First-principles data

With derived from the RPA on formation and cohesion (on PBEsol's orbitals), we obtain for B1 YBi a formation energy of a compound per Bi atom by the RPA of -2.16 eV.
With derived from the RPA on formation and cohesion (on PBEsol's orbitals), we obtain for cubic Ba1 Bi3 [No. 221] a formation energy of a compound per Bi atom by the RPA of -0.74 eV.